Simulation summary

- N in place of O at the 180° domain wall on (010) in polar orthorhombic (Pca21) HfO2, with the tetragonal pattern kept and the polar layers in register, charge -1, defect at (0.25, 0.25, 0.25) of the non-polar parent's cell, 4-fold O site, one defect per 53 Å² of wall, wall moving with oxygen staying in its cation tetrahedron: r2SCAN on r2SCAN+rVV10 geometries (remark: not checked against measurements; uncorrected for its images' field, which can attract the wall) barrier for the wall to step through the defect (easier direction) 0.231 eV, barrier for the wall to step through the defect (harder direction) 0.451 eV, highest overall climb for the wall to pass the defect (easier direction) 0.463 eV, highest overall climb for the wall to pass the defect (harder direction) 0.468 eV
- diamond cubic Si (space group Fd-3m), V_Si-Zn_Si complex, charge -1, spin 1/2, about Cs symmetry, nucleus: Si with 4 Si at 2.35 to 2.36 Å, 3.98 Å from the atom with the most spin, mean of 2 alike: r2SCAN on HSE06 geometries (remark: the isotropic part lacks core polarization) isotropic ²⁹Si hyperfine coupling a -13.8 MHz, axial ²⁹Si hyperfine coupling b (A∥ = a + 2b) -2.88 MHz
- H–Al pair (neutral atoms, isolated), lowest state found, E(AB) − E(A) − E(B): scalar-relativistic MP2 (remark: not checked against measurements) interaction energy (0.05 Å apart) 2741.2 eV, interaction energy (0.07 Å apart) 1769.0 eV, interaction energy (0.1 Å apart) 1072.5 eV, interaction energy (0.125 Å apart) 762.1 eV, interaction energy (0.15 Å apart) 564.0 eV, interaction energy (0.2 Å apart) 335.4 eV
- aqueous conversion of [Ba(C2H4NO2)(H2O)8]⁺ (distorted tricapped trigonal prismatic, singlet, ligand bound by 1 carboxyl O) to [Ba(C2H4NO2)(H2O)9]⁺ (bicapped square antiprismatic, singlet, ligand bound by 1 carboxyl O), balanced by liquid water; ligand, in any protonation state: glycinate: PBE0-D3(BJ)/SMD//B3LYP-D4 with no outer waters (remark: not checked against measurements) standard Gibbs energy change at 25 °C 29.1 kJ/mol
- H–Pt pair (neutral atoms, isolated), collision treated classically, repulsive wall only, lowest state found, as a function of relative translational energy: scalar-relativistic LDA (remark: not checked against measurements) momentum-transfer cross section (at 100 eV) 1.16 Å², momentum-transfer cross section (at 300 eV) 0.592 Å², momentum-transfer cross section (at 1000 eV) 0.233 Å², momentum-transfer cross section (at 3000 eV) 0.0860 Å²
- clean molybdenum (110) surface, full inhibitor layer of 1,3-diisopropylimidazol-2-ylidene (bound by IiPr → C9H15N2* + ½ H2), 1.54 nm² supercell, coverage of 2.0 molecules/nm²: rev-vdW-DF2//r2SCAN+rVV10 (remark: r2SCAN+rVV10 missed its lab check on layers' densities and losses) mean reaction energy per molecule -2.69 eV, reaction energy of putting back the most weakly held molecule -2.12 eV
- 180-degree domain wall lying in (010) in ferroelectric Pca21 Hf0.917La0.042Ta0.042O2, tetragonal distortion pattern preserved across the wall, polar layers aligned, single random configuration of 216 sites: r2SCAN+rVV10 mean bond length of Hf (inside a domain) 2.148 Å, mean bond length of La (inside a domain) 2.382 Å, mean bond length of Ta (inside a domain) 2.067 Å, mean bond length of Hf (at the wall) 2.138 Å, mean bond length of Ta (at the wall) 2.002 Å
- amorphous HfO2 and amorphous SiO2 between TiN(001) electrodes with 1.7 more O per nm², Ti atom (bonded to 4 N at 1.98 to 2.11 Å and 1 O at 2.22 Å; 3.4 Å from the defect's centre; in the electrode's outer plane against the amorphous HfO2) at Al on N's site (2.3 Å into the amorphous HfO2 from the electrode's outer plane) in a stack: r2SCAN (remark: one small model of the interface; includes a wider rearrangement of the stack; atoms move off their sites) Bader charge of Ti (ground state) 1.66 e
- amorphous organosilicate dielectric (SiCOH) containing one -CH3 group per silicon atom (simulated as Si22C22O33H66), one NH3 molecule, at the limiting aperture of a single model cell, centered 1.61 Å from the closest atom of the undeformed glass, with a nearest contact of 1.97 Å from diffusant H to network H: transition-state theory on r2SCAN+rVV10 (remark: not checked against measurements; the glass is a bond-switching model; one of the path's saddles is unconfirmed, so the barrier may be too low; a lower path may be missing; the top is approximate, as no saddle converged; uncertain by an order of magnitude or more; a real film may be far more permeable) log10 of the permeability in mol/(m s Pa) (that cell's, dilute gas, 25 °C) -15.6, log10 of the permeability in mol/(m s Pa) (that cell's, dilute gas, 200 °C) -15.3, log10 of the permeability in mol/(m s Pa) (that cell's, dilute gas, 400 °C) -15.1
- gaseous di-sec-butylamine (HNsBu2), C atom (bonded to 3 H and C; the highest in binding energy of 3 such), molecule in isolation: HSE06 ΔSCF on r2SCAN+rVV10 geometries core-level C 1s binding energy (from the vacuum level, calibrated to one measured line) 290.53 eV, core-level C 1s binding-energy shift (relative to C bonded to 4 H in gaseous CH4) -0.31 eV
- the aqueous cleavage of the Ti-N bond of Ti(OH)3-NHTi(OH)3 (a cluster model of the oxidised surface of a nitride of Ti) by HF2⁻, 3 further explicit waters, etchant at 1 mol/L, a path on which the metal first binds the new group: r2SCAN-D4/SMD//B3LYP-D4 (remark: this method missed its lab check; includes the metal's uptake of water; the metal may hold too few waters; forms with a further bridge, which can be much lower, were left out) Gibbs energy of the reactant complex relative to the separated reactants (25 °C) -25.5 kJ/mol, Gibbs energy of the first transition state relative to the separated reactants (Ti-F forms, 25 °C) -1.5 kJ/mol, Gibbs energy of the first intermediate relative to the separated reactants (with the bond whole and a new group other than water on the metal, 25 °C) -48.1 kJ/mol, Gibbs energy of the second transition state relative to the separated reactants (Ti-F forms, 25 °C) -36.9 kJ/mol, Gibbs energy of the second intermediate relative to the separated reactants (with the bond whole and a new group other than water on the metal, 25 °C) -88.4 kJ/mol, Gibbs energy of the third transition state relative to the separated reactants (Ti-N breaks, 25 °C) -58.6 kJ/mol
- gas-phase reaction SnCl2 + HF → SnFCl + HCl: CCSD(T)//PBE0-D3(BJ) (remark: not checked against measurements; the saddle lies below the separated products; the reactants first form a complex; the barrier from the reactants' complex may be much higher) activation enthalpy at 298 K (one step, from separated reactants) 1.0 kJ/mol
- amorphous InGaZnO4 generated with a cooling rate of 3 K/ps, O atom (bonded to 1 In, 2 Ga and 1 Zn; 2.62 Å from the defect) at interstitial H (charge -1; as H on metal; nearest metals Ga at 1.6 Å, Zn at 1.8 Å, Zn at 2.5 Å, Ga at 2.6 Å and Zn at 2.7 Å): LAK on r2SCAN geometries (remark: such values missed their lab check; a learned potential made the glass; usually not the lowest form at this charge) quadrupole coupling C_Q of ¹⁷O 1.95 MHz
- hydroxylated wurtzite ZnO(0001) (5.6 bridging OH nm⁻²), reaction O-ZnEt* → O-ZnH* + CH2=CH2 (β-hydride elimination; following O-H* + ZnEt2 → O-ZnEt* + C2H6; the grafted Zn is bonded to one O and one OH of the surface), 1.08 nm² surface cell: transition-state theory on r2SCAN+rVV10 (remark: not checked against measurements; the polar slab has an unscreened field) log10 of the rate constant of crossing the barrier in s⁻¹ (100 °C) -9.0, log10 of the rate constant of crossing the barrier in s⁻¹ (200 °C) -4.5, log10 of the rate constant of crossing the barrier in s⁻¹ (300 °C) -1.6, log10 of the rate constant of crossing the barrier in s⁻¹ (400 °C) 0.5
- clean copper (111) surface, reaction Ru(tmm)(CO)3 → Ru(tmm)(CO)2* + CO* (Ru(tmm)(CO)3 = tricarbonyl(trimethylenemethane)ruthenium) at a full inhibitor layer of aniline (bound by aniline → C6H6N* + ½ H2; 5.4 per nm²), less one molecule per cell,, 1.48 nm² supercell: r2SCAN+rVV10 (remark: not checked against measurements; a surface atom is drawn up, over an unknown barrier; from a constrained structure, not a true saddle) transition-state energy (relative to the separated reactants) 2.95 eV, activation barrier (from the adsorbed state) 3.42 eV, shift of the transition-state energy by the inhibitor (inhibited less uninhibited surface, each at its best site) 3.71 eV
- clean tungsten (110) surface, reaction MoCl5 → MoCl4* + Cl* at a full inhibitor layer of diethyl sulfide (bound by Et2S → C2H5S* + C2H5*; 2.7 per nm²), less one molecule per cell,, 1.48 nm² supercell: r2SCAN+rVV10 (remark: not checked against measurements; the inhibitors move aside, over an unknown barrier) reaction energy (from the separated reactants to the adsorbed products) -5.61 eV
- zinc-blende InP (space group F-43m), C on In's site: r2SCAN+rVV10 with HSE06 band edges (remark: unreliable, as a larger cell changes the relaxation energy greatly; this method missed its lab check on levels) mean phonon energy (hole capture at charge 0) 25 meV
- O_i defect in amorphous In-Ga-Zn oxide, cation ratio In:Ga:Zn = 4:2:3, at a site where it relaxes in charge state 0 to a peroxide ion, with O–In bonds of 2.11 and 2.29 Å on one O and 2.17 and 2.21 Å on the other: HSE06 (relaxed in HSE06) (remark: a learned potential made the glass; not checked against measurements, and a related check on crystals missed; the RPA puts such levels lower in energy; one site in one model) transition level below conduction band (0/-2) 0.59 eV
- InAl7N8 (space group Cm), Fe on In's site, an ordered alloy: r2SCAN Bader charge of the Fe atom (defect charge +1) 1.54 e, Bader charge of the Fe atom (defect charge 0) 1.51 e, Bader charge of the Fe atom (defect charge -1) 1.16 e
- rutile SnO2 (space group P4_2/mnm), Zn_Sn-F_O complex, charge -1, atom: Sn with 5 O at 1.99 to 2.09 Å and 1 F at 2.13 Å, 2.1 Å from the defect: PBEsol ΔSCF on r2SCAN geometries (remark: such values missed their lab check, which had only other elements) core-level Sn 3d binding-energy shift (relative to the perfect crystal) -0.14 eV
- amorphous HfO2 surface with an OH density of 6.7 nm⁻², reaction MoCl5 → MoCl4* + Cl* at a full inhibitor layer of ethanol (bound by EtOH + OH* → C2H5O* + H2O; 5.9 per nm²), less one molecule per cell,, 1.19 nm² supercell: r2SCAN+rVV10 (remark: one patch of a glass that a learned potential made) Bader charge of the reacting Hf atom at the transition state 2.70 e, Bader charge of the reacting O atom at the transition state -1.29 e, Bader charge of the reacting Mo atom at the transition state 1.94 e, Bader charge of the reacting Cl atom at the transition state -0.64 e
- an antiparallel bilayer of SnS2 on H-MoTe2 in AbA BaC stacking, sites lettered from the bottom, anions in capitals, strained to a common lattice: LDA (remark: not checked against measurements) valence band maximum relative to the vacuum above -5.458 eV, conduction band minimum relative to the vacuum above -5.275 eV
- atomic O adsorbed on a free monolayer of MoS2, with one top S in 16 missing, coverage 0.72 per nm²: RPBE-D3//r2SCAN+rVV10 (remark: not checked against measurements) adsorption energy (negative if bound) -6.72 eV, adsorption energy (against half a free O2 molecule) -3.82 eV
- alpha-quartz SiO2 (space group P3_221), Mg_Si-C_O complex, charge 0, spin 1, about C1 symmetry, nucleus: Mg with 4 O at 1.84 to 2.21 Å, part of the defect, 2.84 Å from the atom with the most spin: DD-PBE0 on HSE06 geometries (remark: the ground state is unsure) quadrupole coupling eQVzz/h of ²⁵Mg -22.2 MHz, net spin on the atom (in its Voronoi cell) 0.007 electrons